Q: What does r2SCAN give for the (112̄0) facet of stillwellite (CeSiBO₅) (P3₁) (remark: may be polar)?
A: The surface energy γ is 0.9 J/m².

Q: What does r2SCAN give for the (101) facet of PbLu₂Se₄ (Pnma)?
A: The surface energy γ is 0.6 J/m².

Q: What does r2SCAN give for the (311) facet of GdAg₄Cd (F4̄3m)?
A: The surface energy γ is 1.1 J/m².

Q: What does r2SCAN give for the (103) facet of zinc manganite (ZnMn₂O₄) (I4₁/amd) (remark: may be polar)?
A: The surface energy γ is 1.2 J/m².

Task: estimate the r2SCAN result for the (210) facet of Ag₂B₂Te₃Se (C2).
Answer: surface energy γ 0.3 J/m²

Task: estimate the r2SCAN result for the (121) surface of Mg3Ta2O8 (I41/a).
Answer: surface energy γ 1.0 J/m²

Task: estimate the r2SCAN result for the (01-11) surface of Sc2TeO6 (P321) (remark: may be polar).
Answer: surface energy γ 1.4 J/m²

Task: estimate the r2SCAN+rVV10 result for the (100) surface of CaTiN2 (P4/nmm).
Answer: surface energy γ 1.4 J/m²